Simulation summary

MoSn8Al15O32 (No. 1) / r²SCAN / ρ: 4.07 g cm⁻³
WZr15O32 (No. 1) / r²SCAN / ρ: 6.35 g cm⁻³ / energy relative to competing phases: 37 meV/atom / cohesive energy: 7.44 eV/atom
La4Au4O12H (No. 1) / r²SCAN / ρ: 8.33 g cm⁻³ / cohesive energy: 5.12 eV/atom
Fe2GdGe2 (No. 139) / r²SCAN / ρ: 8.14 g cm⁻³ / energy relative to competing phases: -22 meV/atom / cohesive energy: 4.67 eV/atom / density of states at the Fermi level: 0.34 per eV per atom
delta-SrSiO3 / r²SCAN / ρ: 3.84 g cm⁻³ / energy relative to competing phases: 16 meV/atom / cohesive energy: 6.25 eV/atom; vs measured: SrSiO3 (monoclinic, C2/c): density 3.65 g/cm³
MoSn2O6 (No. 136) / r²SCAN / ρ: 6.65 g cm⁻³ / energy relative to competing phases: 65 meV/atom / cohesive energy: 5.13 eV/atom
TaInMg2O6 (No. 146) / r²SCAN / ρ: 6.53 g cm⁻³ / energy relative to competing phases: 21 meV/atom / cohesive energy: 5.85 eV/atom
MoNb7Zr8C16 (No. 2) / r²SCAN / ρ: 7.21 g cm⁻³ / energy relative to competing phases: 16 meV/atom / cohesive energy: 7.61 eV/atom / density of states at the Fermi level: 0.34 per eV per atom
GaFeBi2O6 (No. 1) / r2SCAN+U / ρ: 7.95 g cm⁻³ / energy relative to competing phases: 20 meV/atom
Al3Y6O2 (No. 139) / r2SCAN+rVV10 / ρ: 4.19 g cm⁻³ / energy relative to competing phases: 112 meV/atom / cohesive energy: 5.26 eV/atom / density of states at the Fermi level: 0.40 per eV per atom
AlFe4Si3 (No. 146) / r²SCAN / ρ: 6.11 g cm⁻³ / energy relative to competing phases: 39 meV/atom / cohesive energy: 4.79 eV/atom / density of states at the Fermi level: 0.58 per eV per atom
Ni3InN (Pm-3m) / r²SCAN / ρ: 8.96 g cm⁻³ / energy relative to competing phases: -37 meV/atom / cohesive energy: 4.35 eV/atom / density of states at the Fermi level: 0.30 per eV per atom
Tb2CuGe3 (Fmmm) / r²SCAN / ρ: 8.35 g cm⁻³ / energy relative to competing phases: 12 meV/atom / density of states at the Fermi level: 0.25 per eV per atom
ordered HgSe0.5S0.5 (No. 115) / r2SCAN+rVV10 / ρ: 7.80 g cm⁻³ / energy relative to competing phases: 38 meV/atom / cohesive energy: 2.03 eV/atom / density of states at the Fermi level: 0.01 per eV per atom
Sn4Pd7 (No. 152) / r²SCAN / ρ: 10.58 g cm⁻³ / energy relative to competing phases: 16 meV/atom / cohesive energy: 4.30 eV/atom / density of states at the Fermi level: 0.38 per eV per atom
Al15Ga32BiO72 (No. 143) / r²SCAN / ρ: 5.88 g cm⁻³ / energy relative to competing phases: 45 meV/atom / cohesive energy: 5.34 eV/atom
Zn7CrHf8F48 (C2/m) / PBE0 / ρ: 4.51 g cm⁻³ / energy relative to competing phases: 1 meV/atom
FeMn3ScYGe4 (No. 25) / r²SCAN / ρ: 6.27 g cm⁻³ / energy relative to competing phases: 33 meV/atom / cohesive energy: 4.29 eV/atom / density of states at the Fermi level: 0.52 per eV per atom
Ga2CaS4 (No. 66) / r²SCAN / ρ: 3.29 g cm⁻³ / energy relative to competing phases: 18 meV/atom / cohesive energy: 4.10 eV/atom
SbAsTeSe2 (No. 160) / r2SCAN+rVV10 / ρ: 5.97 g cm⁻³ / energy relative to competing phases: 6 meV/atom / cohesive energy: 2.92 eV/atom
Pt7B3 (No. 186) / r²SCAN / ρ: 17.88 g cm⁻³ / energy relative to competing phases: 85 meV/atom / cohesive energy: 6.02 eV/atom / density of states at the Fermi level: 0.37 per eV per atom
Ti48AgS24 (No. 6), non-spin-polarized / r²SCAN / ρ: 4.90 g cm⁻³ / cohesive energy: 5.24 eV/atom / density of states at the Fermi level: 0.652 per eV per atom
Cd2SrCl6 (No. 60) / r2SCAN+rVV10 / ρ: 3.81 g cm⁻³ / energy relative to competing phases: 19 meV/atom / cohesive energy: 3.30 eV/atom
As4S4 (No. 15) / r²SCAN / ρ: 3.25 g cm⁻³ / energy relative to competing phases: -6 meV/atom / cohesive energy: 3.08 eV/atom; vs measured: As4S4 (realgar, P21/c): density 3.48 g/cm³ (specific gravity)
FeMgLi2Si5O13 (No. 2) / r²SCAN / ρ: 2.97 g cm⁻³ / energy relative to competing phases: 33 meV/atom / cohesive energy: 5.95 eV/atom
V7In8MnO32 (No. 42) / r²SCAN / ρ: 4.72 g cm⁻³ / energy relative to competing phases: 22 meV/atom / cohesive energy: 5.24 eV/atom
Nb7RuSi8O32 (No. 121) / r²SCAN / ρ: 4.82 g cm⁻³ / energy relative to competing phases: 179 meV/atom / cohesive energy: 6.44 eV/atom / density of states at the Fermi level: 0.17 per eV per atom
Pd2LaGe3 (No. 139) / r²SCAN / ρ: 7.98 g cm⁻³ / energy relative to competing phases: 64 meV/atom / cohesive energy: 4.65 eV/atom / density of states at the Fermi level: 0.47 per eV per atom
Nb4Bi5KO18 (No. 8) / r2SCAN+rVV10 / ρ: 7.63 g cm⁻³ / energy relative to competing phases: -1 meV/atom / cohesive energy: 5.55 eV/atom
Hg2GeSe4 (No. 82) / r²SCAN / ρ: 6.89 g cm⁻³ / energy relative to competing phases: -9 meV/atom / cohesive energy: 2.43 eV/atom; vs measured: density 7.2 g/cm³ (tetragonal, low-temperature modification, calculated from X-ray cell)
Sc6BiSe5 (No. 12) / r²SCAN / ρ: 5.63 g cm⁻³ / energy relative to competing phases: 54 meV/atom / cohesive energy: 4.87 eV/atom / density of states at the Fermi level: 0.54 per eV per atom
Ti4GeSi7C (No. 24), non-spin-polarized / r²SCAN / ρ: 4.52 g cm⁻³ / cohesive energy: 5.13 eV/atom / density of states at the Fermi level: 0.265 per eV per atom